Simulation summary

Task: estimate the GGA-PBEsol result for V3Cr3Ge2 in Pmm2, No. 25.
Answer: volume 12 Å³/atom

Task: estimate the r²SCAN result for SrCu2GeSb2 in P-3m1, No. 164.
Answer: bulk modulus 58 GPa

Q: What does GGA-PBEsol give for Ba2SrRuSe6 in R-3, No. 148?
A: The net moment is 0.2 μB/atom.

Task: estimate the HSE result for Sr4AuZn3 in Pmm2, No. 25.
Answer: volume 32 Å³/atom

Task: estimate the PET-MAD-S 1.6 (machine-learned potential) result for Ta2W3Mo2 in R-3m, No. 166 (remark: without LO-TO splitting).
Answer: top optical phonon 217 cm-1

Q: What does GGA-PBEsol give for La4Hf2O in I4/mmm, No. 139?
A: The calculated band gap is 0.0 eV.

Q: What does MS2 give for ZnGaAlS4 in I-4?
A: The calculated smallest direct gap is 3.487 eV.

Task: estimate the MACE-MPA-0 (machine-learned potential) result for Mg2AlSi2 in Immm, No. 71.
Answer: bulk modulus 57 GPa